First-principles data

r2SCAN+U run on LiCrSi2O6 pyroxene in No. 15 finished: shear modulus = 78.7 GPa, Young's modulus (Y) = 198 GPa, Poisson's coefficient ν = 0.26, mass per unit volume = 3.43 g/cm³, bulk modulus B = 134 GPa, A^U = 0.57
r2SCAN meta-GGA run on La6Ru2In in C2/m finished: N(E_F) = 0.92 per eV per atom
r2SCAN meta-GGA run on NiAu3 in No. 123 finished: Ni–Au nearest-neighbor distance = 2.63 Å, nearest-neighbour spacing d(Au–Au) = 2.91 Å
r2SCAN+SOC run on SrMg5P4 in No. 164 finished: electronic band gap at the r2SCAN+SOC level = 1.61 eV
r2SCAN meta-GGA run on NpB4 in P4/mbm finished: volume = 10.3 A^3/atom
r2SCAN+rVV10 run on W2TeSeS2 in No. 156 finished: shear modulus = 38.9 GPa, Young's modulus (Y) = 94.3 GPa, Poisson's coefficient ν = 0.21, mass per unit volume = 8.65 g/cm³, bulk modulus B = 40.8 GPa, A^U = 4.6
r2SCAN meta-GGA run on NbRh5Ge in No. 123 finished: ΔE_f = -0.49 eV/atom
r2SCAN+U run on CdNpO4 in Cmmm finished: total magnetic moment per atom = 0.00 Bohr magnetons per atom
r2SCAN meta-GGA run on CaLaMgTaO6 in No. 7 finished: mean Ca Bader volume = 11.8 Å³, mean La Bader volume = 17.5 Å³, mean Mg Bader volume = 4.5 Å³, mean Ta Bader volume = 8.8 Å³, mean O Bader volume = 13.4 Å³
HSE06 hybrid DFT run on Li3SmAs2 in No. 164 (remark: 4f levels left out) finished: calculated band-gap energy = 0.52 eV
r2SCAN shifted to the HSE06 gap run on Rb2KWO3F3 in No. 42 finished: refractive index n_a at 589 nm = 1.79, refractive index n along [010] at λ = 589 nm = 1.55, n (E ∥ c, λ = 589 nm) = 1.66
r2SCAN meta-GGA run on CaCuScS3 in No. 11 finished: stiffness coefficient c44 = 34.7 GPa, stiffness coefficient c55 = 38.7 GPa, stiffness coefficient c66 = 48.8 GPa, stiffness coefficient c15 = -6.3 GPa, stiffness coefficient c25 = -0.4 GPa, stiffness coefficient c35 = 6.6 GPa